First-principles data

hexagonal BeO in P63/m was studied in WC (remark: doubtful: it includes the strain energy of another functional's geometry), where its energy relative to the P42/mnm structure equals 54.31 meV/atom.